First-principles data

r2SCAN+rVV10 predicts that B2 TiTc(100)/cubic RuGe(100) (remark: this method failed a lab check: work of separation) has an interfacial work of separation of 4.34 J/m^2.
r2SCAN+rVV10 predicts that cubic TaC(100)/trigonal SiTe₂(0001) has an interfacial work of separation of 1.07 J/m^2, a shortest nearest-neighbour distance across the interface of 2.92 angstrom and an interfacial contact potential of -1.32 eV.
r2SCAN+rVV10 gives F-43m BP(110) on Pm-3m KNiF3(110) an interfacial work of separation of 1.37 J/m^2, a shortest nearest-neighbour distance across the interface of 1.49 angstrom and an interface dipole of 1.00 eV.
r2SCAN+rVV10 predicts that tetragonal Pt₃Ge(101)/rhombohedral YOF(0001) (remark: this method failed a lab check: work of separation) has an interfacial work of separation of 0.49 J/m^2.